DFT results

Calculations on ordered Sr₀.₅Ca₀.₅I₂ (Cmmm) (no spin) with r2SCAN+rVV10 yield a ΔHf of -1.9 eV per atom.

With r²SCAN, we obtain for Pb3(BO3)2 (C2/m) a separation ΔE between the top valence band and the next lower band at the hole band edge of 0.83 eV.

Calculations on a neutral Ag vacancy in Ag3SnTe4 (I-42m) (Ag-rich) with r2SCAN+rVV10 yield a formation enthalpy of 0.7 eV.

Calculations on Gd₃WO₆(BO₃) (P6₃) with r²SCAN yield an elastic shear modulus of 63 GPa and a Young's modulus E of 162 GPa.

With HSE06, we obtain for Ca₂NF (R3̄m) a magnetic moment of 0.0 μB per atom.

Calculations on the B1 LaP (100) surface with r²SCAN yield a surface energy of 0.7 J/m2.

With r²SCAN, we obtain for the MnTaO₄ (111) surface (P1̄) a surface energy of 0.8 J/m2.

With r²SCAN, we obtain for BaBi₃Fe₃TiO₁₂ (R3) a crystal density of 7.67 g/cm3, an energy above the convex hull of competing phases of 28 meV per atom and a cohesive energy per atom of 5.02 eV per atom.

With HSE06, we obtain for NaBC (P6₃/mmc) a computed direct band gap of 1.97 eV.

With the study of a defect (r2SCAN, against HSE06's band edges), we obtain for an interstitial Cl atom (Clᵢ) in Zr₆O₁₁ (Pmm2) a defect formation energy at mid-gap under the most favorable growth conditions of 1.16 eV and an energy to form the interstitial from its elemental reservoir at a mid-gap Fermi level of -1.59 eV.

Calculations on Y2Hf2N3 (R-3m) (no spin) with r²SCAN yield a crystal density of 9.16 g/cm3, a cohesive energy per atom of 6.64 eV per atom and a DOS at the Fermi level of 0.447 per eV per atom.

With the study of doping limits (r2SCAN, against HSE06's band edges), we obtain for KTbGeS4 (P21) a CBM energy minus n-type Fermi-level pinning energy of 0.98 eV.